When TaCu3Se2S2 (space group Cmm2) is calculated with PET-OMat-S+D3(BJ) (machine-learned potential), the enthalpy of mixing ΔH_mix from the P-43m end members Cu3TaS4 and Cu3TaSe4 is -4.112 meV/atom.